Compound; Case; Theory; Si-F distance at the transition state (a bond that the reaction forms) [Å]; Ge-H distance at the transition state (a bond that the reaction forms) [Å]; F-H distance at the transition state (a bond that the reaction breaks) [Å]; Si-Ge distance at the transition state (a bond that the reaction breaks) [Å]; Lower bound on the transition state's imaginary frequency [cm-1]
H/Ge(111) at a coverage of one H on every top-layer Ge atom; etch step (*Ge)SiI3 + HF(g) → *GeH + SiI3F(g) (HF breaking the last Si-Ge back bond), cell area 1.25 nm²; r2SCAN+rVV10; 1.87; 1.78; 1.25; 2.79; 949